DFT results

CaLaGdCu6 (space group P63/mmc) by PET-OMat-S (machine-learned potential) => energy of formation -0.19 eV per atom
LaIrPb2 (space group Cmcm) by HSE06 => computed band gap 0.00 eV
MoSbBi (space group C2/m) by HSE06 => computed band gap 0.00 eV
C32H22O2 (space group P21/c) by r2SCAN+rVV10 => computed smallest direct gap 1.795 eV
VReSe3Te (space group Pm), -2% biaxial strain in the (001) plane by r2SCAN+D3(BJ) => volume 21.1 Å³ per atom
TiGeO4 (space group I-4) by r2SCAN => shear modulus (Hill average) 9.94 GPa, Young's modulus (Hill average) 22.74 GPa, elastic constant C11 35.96 GPa, elastic constant C12 -16.26 GPa, elastic constant C13 5.93 GPa
Pb2HgSSe2 (space group Cmc21) by PBEsol => bulk modulus 37 GPa
Ag2CdZn3Ga2S8 (space group P1), -3% uniaxial strain along [010] by PBEsol => volume 20.5 Å³ per atom
NbSnSi6C4Ge4 (space group Amm2) by PBEsol => volume 15.9 Å³ per atom
Hf3SnO2 (space group C2/m) by HSEsol => computed band gap 0.00 eV
TiMo4Co (space group C2/m) by EAM (force field) (remark: without LO-TO splitting) => top optical phonon 300 cm⁻¹
ordered CaZn2Al0.5Ga1.5 (space group C222), on the lattice of Ca2Zn4AlSn3 by PET-OMat-S (machine-learned potential) => bulk modulus 23 GPa
Ti2CoAg (space group I4/mmm) by PBEsol => energy of formation -0.03 eV per atom
CaAu3Ni2 (space group P6/mmm) by r2SCAN+rVV10 => net moment 0.09 μB per atom
YPd5Al2 (space group I4/mmm) by MVS => density of states within about 0.2 eV of the Fermi level 0.257 states/eV per atom
Co5NiCu (space group I4mm) by PBEsol => net moment 1.23 μB per atom
HgCdSeTe (space group Fmm2) by Stillinger-Weber (force field) => volume 30.8 Å³ per atom
BaSrScNbO6 (space group R3) by revTPSS (remark: doubtful) => hole mass (harmonic mean over directions) 2.498 m_e
BaMnOsO6 (space group P312), -3% biaxial strain in the (0001) plane by PBEsol => largest spin moment on one atom 2.399 μB
Al3PAs2 (space group P-3m1) by PET-OMAD-S (machine-learned potential) => volume 17.3 Å³ per atom
Ti2C (space group P-3m1) by HSE06 => density of states within about 0.2 eV of the Fermi level 0.443 states/eV per atom, mean Fermi velocity 4.068 10⁵ m/s
Y4CuAuZn2 (space group Pmm2), on the lattice of Y4CdAuZn2 by r2SCAN => mean distance to the nearest neighbour 3.090 Å, mean distance from the Cu site to its 14 nearest neighbours 3.326 Å
Ta2PdNi3Al2 (space group P3m1) by r2SCAN+rVV10 (remark: doubtful: the average over energy may be far from the value at the Fermi level itself, and can even change the other way) => density of states within about 0.2 eV of the Fermi level 0.501 states/eV per atom
C18H18Cl2N2O2 (space group P-1), -1% biaxial strain in the (010) plane by HSE06+D3(BJ) => computed smallest direct gap 3.884 eV, hole mass (harmonic mean over directions) 2.869 m_e